[transition-state theory on ωB97M-V//PBE0-D3(BJ)] gas-phase reaction Se(NEtMe)2 → SeH(NEtMe) + MeN=CHMe (remark: not checked against measurements): decadic logarithm of k∞ in s⁻¹ at a temperature of 200 °C = -9.4, decadic logarithm of k∞ in s⁻¹ at a temperature of 300 °C = -5.4, decadic logarithm of k∞ in s⁻¹ at a temperature of 400 °C = -2.5
[PBE0-D3(BJ)//ωB97X-D3(BJ)] gas-phase dissociative electron attachment e⁻ + AcOMe → CH3CO⁻ + OCH3, parent molecule: methyl acetate (remark: not checked against measurements): 0 K thermochemical threshold energy = 3.85 eV
[scalar-relativistic CCSD(T)] two-atom system of uncharged Be and Cd in free space, lowest-energy state found, with respect to the isolated atoms (remark: not checked against measurements): V(r = 1 Å) = 39.37 eV, V(r = 1.1 Å) = 26.56 eV, V(r = 1.2 Å) = 18.46 eV, V(r = 1.3 Å) = 13.13 eV, V(r = 1.4 Å) = 9.501 eV, V(r = 1.5 Å) = 6.980 eV
[RPBE on rescaled r2SCAN geometries] Ti2N [P42/mnm], interstitial O, most stable site, O next to 6 Ti and 2 N, O taken from H2O with release of H2 (remark: not checked against measurements): energy of solution ΔE_sol (ZPE not included) = -1.11 eV, ZPE-corrected solution energy (ZPE from r2SCAN) = -1.32 eV
[HSE] wurtzite aluminum nitride [#186], native Al interstitial, charge 0, spin 1/2, about Cs symmetry, nucleus: Al with 4 N at 1.89 to 2.12 Å and 1 Al at 2.48 Å, 3.0 Å from the atom with the most spin, mean of 2 alike: aluminum-27 nuclear quadrupole coupling eQV_zz/h = 12.3 MHz, nuclear quadrupole coupling asymmetry η = 0.03, net unpaired spin inside the atomic Voronoi polyhedron = 0.077 electrons, s-projected spin magnetization within the atom's PAW sphere = 0.004 electrons, local p-channel spin population (PAW-sphere projection) = 0.017 electrons, atomic d spin population ρd (PAW sphere) = 0.011 electrons
[transition-state theory on HSE06-D3(BJ)//r2SCAN+rVV10] α-Al2O3(0001), hydroxylated, 15.3 bridging OH groups/nm², reaction O-Hf(NEtMe)3* + H2O → O-Hf(NEtMe)2(OH)* + HNEtMe (co-reactant's ligand exchange; following O-H* + Hf(NEtMe)4 → O-Hf(NEtMe)3* + HNEtMe; the grafted Hf is bonded to one O and two OH of the surface), in-plane supercell area 1.37 nm² (remark: r2SCAN+rVV10 missed its lab check on barriers): lg(r/s⁻¹) per free surface site, gas → TS, 1 Torr, 100 °C = -0.6, lg(r/s⁻¹) per free surface site, gas → TS, 1 Torr, 200 °C = 0.1, lg(r/s⁻¹) per free surface site, gas → TS, 1 Torr, 300 °C = 0.6, lg(r/s⁻¹) per free surface site, gas → TS, 1 Torr, 400 °C = 0.9, common logarithm of the rate constant in s⁻¹ for the adsorbed reactant to cross the barrier at 100 °C = 2.3, common logarithm of the rate constant in s⁻¹ for the adsorbed reactant to cross the barrier at 200 °C = 4.5
[r2SCAN+rVV10] clean Si(001)-2×1, band of the symmetric Ge-H stretch of GeH2 bonded to Ge and Si (one mode per cell) at the reacting site after the step Ge2H6(g) → Ge2H5* + H* (at neighbouring atoms of two dimers in one row (bare Si and bare Si)), 2.4 nm² cell (remark: the product may have lower forms): harmonic vibrational frequency = 2122 cm^-1, anharmonic wavenumber estimated from a Morse potential = 2044 cm^-1, harmonic frequency with H replaced by D = 1508 cm^-1
[scalar-relativistic r2SCAN] two-atom system of uncharged Mg and Rh in free space, lowest-energy state found, with respect to the isolated atoms (remark: not checked against measurements): V(r = 1.8 Å) = 1.012 eV, V(r = 2 Å) = -0.725 eV, V(r = 2.2 Å) = -1.330 eV
[PBEsol + defect scattering theory] NiAl [Pm-3m], off-center H on Ni's site (remark: not checked against measurements): dρ_0/dc (c → 0) = 5.05 μΩ cm per at.%
[r2SCAN-D4//ωB97X-D3(BJ)] gas-phase dissociative electron attachment e⁻ + CuF(dmap) → CuF⁻ + dmap, dmap: 1-dimethylamino-2-propoxo (remark: not checked against measurements): 0 K thermochemical threshold energy = 2.07 eV
[a collision-limit estimate on ωB97M-V//PBE0-D3(BJ)] the gas-phase reaction Si(NMe2)3(SH) → Si(NMe2)3 + SH (remark: not checked against measurements): log10 of an upper bound on the high-pressure rate constant in s⁻¹ at 200 °C = -26.3, log10 of an upper bound on the high-pressure rate constant in s⁻¹ at 300 °C = -18.5, log10 of an upper bound on the high-pressure rate constant in s⁻¹ at 400 °C = -13.1
[harmonic transition-state theory on rev-vdW-DF2] elementary step SiH2Br2* → SiH2Br* + Br* on Si-terminated MoSi2(10-11) (hexagonal phase) (remark: this method missed its lab check on barriers; the saddle is mainly another motion than the bond's breaking; further bonds break past the saddle): decadic logarithm of the forward rate coefficient in s⁻¹ at 200 °C = 9.6, decadic logarithm of the forward rate coefficient in s⁻¹ at 300 °C = 10.0, decadic logarithm of the forward rate coefficient in s⁻¹ at 400 °C = 10.3, log10 of the reaction probability per incident gas molecule at 300 °C = -2.4